tetragonal zirconium(IV) oxide (P4₂/nmc), (110)-plane biaxial strain: -2.4% | mBJ (remark: doubtful) | hole mass (harmonic mean over directions): 1.380 m_e